Crystal, Symmetry, Case, Functional, Result
monoclinic Y4N2Te2Se, "C2/m, monoclinic", -, r²SCAN, energy separation ΔE to the next valence band 0.33 eV
Y2ZnGe2, C2/m, -, r²SCAN, volume per atom 21.0 Å3/atom
Ba2PdSb2, C2/m, 121Sb Mössbauer spectrum, r2SCAN+rVV10, site-averaged isomer shift δIS (rel. to InSb) 0.76 mm/s
MgSe2O7, P-1, -, r²SCAN, energy separation ΔE to the next valence band 0.01 eV
Pd7In3, C2/m, -, r²SCAN, absorption cross section per unit volume of a small sphere in water from 400 to 700 nm 20 μm²/μm³; absorption cross section per unit volume of a small sphere in water from 700 to 1350 nm 4.2 μm²/μm³
trigonal Ti4CSb2N, "P-3m1, trigonal", -, r²SCAN, real part ε1 of the complex permittivity for 633 nm light -3.6; ε2 at 633 nm 19
MgV5O12, P1, -, r2SCAN+U, modulus of elasticity in shear 66.9 GPa; Young's modulus 171 GPa; Poisson's coefficient ν 0.28; mass density 4.11 g/cc; incompressibility K 124 GPa; universal anisotropy index A^U 0.29
tetragonal ordered Hf3In0.25Al0.75, "P4/mmm, tetragonal", -, r²SCAN, CIELAB lightness 82; CIE a* -2; colour coordinate b* 5; metric chroma C*ab 5